formula & space group & case & functional & lattice thermal conductivity κL of an individual 100 nm crystallite along the a axis [W/m-K] & b-axis lattice thermal conductivity of a single 100 nm grain [W/m-K] & single-grain lattice thermal conductivity κl (c axis, 100 nm grain) [W/m-K] \\
\hline
Ca₃Al₃N₅ & P1̄ & at 300 K & r2SCAN meta-GGA & 4.0 & 3.3 & 3.9 \\
K₂Sc₂SnS₆ & C2/m & at 600 K & r²SCAN+rVV10 & 1.5 & 1.4 & 0.77 \\
NaErCl₄ & P2/c & at 300 K & r²SCAN+rVV10 & 0.70 & 0.72 & 0.96 \\
CaNi₂O₄ & P2/c & at 600 K & r²SCAN+U & 3.1 & 4.5 & 2.6 \\